amorphous HfO2 with 6.7 OH per nm², (cyclopentadienyl)tris(dimethylamido)hafnium adsorbed on a full inhibitor layer of isopropanol (bound by iPrOH + OH* → C3H7O* + H2O; 5.0 per nm²), 1.19 nm² cell
functional: rev-vdW-DF2//r²SCAN+rVV10
remark: not checked against measurements; one patch of a glass that a learned potential made
molecular adsorption energy (negative if bound): -0.69 eV

clean ruthenium (0001) surface, tetrakis(dimethylamido)hafnium adsorbed on a full inhibitor layer of methanesulfonic acid (bound by MeSO3H → CH3SO3* + ½ H2; 5.7 per nm²), less one molecule per cell,, 1.57 nm² cell
functional: r²SCAN+rVV10
remark: not checked against measurements; the inhibitors move aside, over an unknown barrier
molecular adsorption energy (negative if bound): -1.37 eV

methylated a-SiO2 representing SiOCH, with surface densities of 2.8 nm⁻² for Si-CH3 and 1.4 nm⁻² for OH, tricarbonyl(trimethylenemethane)ruthenium adsorbed on a full inhibitor layer of (dimethylamino)dimethyl(octyl)silane (bound by SiMe2(nOct)(NMe2) + H* → SiC10H23* + C2H7N; 0.7 per nm²), 1.45 nm² cell
functional: optB88-vdW//r²SCAN+rVV10
remark: not checked against measurements; one patch of a glass that a learned potential made; the slab may have a lower form
molecular adsorption energy (negative if bound): -0.73 eV

clean molybdenum (110) surface, MoO2Cl2 adsorbed on a full inhibitor layer of 1-hexyne (bound by BuCCH → C6H9* + ½ H2; 5.9 per nm²), less one molecule per cell,, 1.54 nm² cell
functional: optB88-vdW//r²SCAN+rVV10
remark: not checked against measurements; it binds more strongly between the inhibitors
molecular adsorption energy (negative if bound): -0.73 eV

a-TiO2 (4.1 OH/nm²), tricarbonyl(trimethylenemethane)ruthenium adsorbed on a full inhibitor layer of aniline (bound by aniline + OH* → C6H6N* + H2O; 2.7 per nm²), less one molecule per cell,, 1.46 nm² cell
functional: HSE06-D3(BJ)//r²SCAN+rVV10
remark: not checked against measurements; one patch of a glass that a learned potential made
molecular adsorption energy (negative if bound): -0.85 eV

monoclinic ZrO2(-111), hydroxylated (4.5 bridging OH per nm²), tetrakis(dimethylamido)hafnium adsorbed on a full inhibitor layer of aniline (bound by aniline + OH* → C6H6N* + H2O; 2.3 per nm²), 1.33 nm² cell
functional: ωB97M-V//r²SCAN+rVV10
remark: not checked against measurements; it binds more strongly between the inhibitors
molecular adsorption energy (negative if bound): -1.08 eV

clean tungsten (110) surface, (cyclopentadienyl)tris(dimethylamido)hafnium adsorbed on a full inhibitor layer of CF3COOH (bound by CF3COOH → C2OF3* + O* + ½ H2; 3.4 per nm²), 1.48 nm² cell
functional: r²SCAN+rVV10
remark: not checked against measurements; the adsorbed precursor is ionized, so this holds only at about one per cell
molecular adsorption energy (negative if bound): -1.31 eV

clean (100)-oriented TiN surface, MoO2Cl2 adsorbed on a full inhibitor layer of ethanethiol (bound by EtSH → C2H5S* + ½ H2; 5.0 per nm²), 1.78 nm² cell
functional: optB88-vdW//r²SCAN+rVV10
remark: not checked against measurements
molecular adsorption energy (negative if bound): -0.36 eV

Si0.5Ge0.5(100)(2×1) at 1 ML H coverage (one H on each dimer atom), BCl3 adsorbed, 1.22 nm² cell
functional: optB88-vdW//r²SCAN+rVV10
remark: not checked against measurements; one random arrangement of the alloy
molecular adsorption energy (negative if bound): -0.38 eV

AlN(0001), with NH2 on three in four of the top Al atoms and NH3 on the rest, carrying the product of Mo(CO)6 → Mo(CO)5* + CO, H2 adsorbed, 1.00 nm² cell
functional: r²SCAN+rVV10
remark: not checked against measurements; the polar slab has an unscreened field
molecular adsorption energy (negative if bound): -0.07 eV

(0001) surface of β-Si3N4 with 6.0 OH and 6.0 NH groups per square nanometre, tetrakis(dimethylamido)hafnium adsorbed on a full inhibitor layer of bis(dimethylamino)dimethylsilane (bound by SiMe2(NMe2)2 + H* → SiC4H12N* + C2H7N; 2.0 per nm²), less one molecule per cell,, 1.50 nm² cell
functional: rev-vdW-DF2//r²SCAN+rVV10
remark: not checked against measurements; the slab has a lower form
molecular adsorption energy (negative if bound): -1.01 eV

clean copper (111) surface, (diisopropylamino)silane adsorbed on a full inhibitor layer of butanethiol (bound by BuSH → C4H9S* + ½ H2; 6.1 per nm²), 1.48 nm² cell
functional: rev-vdW-DF2//r²SCAN+rVV10
remark: not checked against measurements
molecular adsorption energy (negative if bound): -0.35 eV

bare Ir(111), MoOCl4 adsorbed, 1.02 nm² cell
functional: rev-vdW-DF2//r²SCAN+rVV10
remark: this method missed its lab check on desorption; a lower, reacted state exists; the adsorbed molecule has a nearly broken bond
molecular adsorption energy (negative if bound): -2.78 eV

Cl-terminated Si(100)-(2×1), one Cl per surface dimer atom, SiH4 adsorbed, 1.18 nm² cell
functional: r²SCAN+rVV10
remark: not checked against measurements
molecular adsorption energy (negative if bound): -0.13 eV

amorphous WO3, OH coverage 4.1 nm⁻² (native WOx model), dimethylbis(methylcyclopentadienyl)hafnium adsorbed, 1.46 nm² cell
functional: HSE06-D3(BJ)//r²SCAN+rVV10
remark: not checked against measurements; one patch of a glass that a learned potential made
molecular adsorption energy (negative if bound): -0.95 eV

clean platinum (111) surface, (1-ethyl-1,4-cyclohexadiene)(ethylbenzene)ruthenium adsorbed, 1.07 nm² cell
functional: rev-vdW-DF2//r²SCAN+rVV10
remark: this method missed its lab check on desorption; crowded by its periodic images; its electronic state is in doubt; the adsorbed molecule has a nearly broken bond
molecular adsorption energy (negative if bound): -2.87 eV